First-principles data

Calculations on Er2NiSn6 (Cmmm) with r²SCAN yield a single-crystal elastic constant C11 of 141 GPa, a single-crystal elastic constant C12 of 37.8 GPa, a single-crystal elastic constant C13 of 60.1 GPa, a single-crystal elastic constant C22 of 112 GPa, a single-crystal elastic constant C23 of 37.5 GPa and a single-crystal elastic constant C33 of 125 GPa.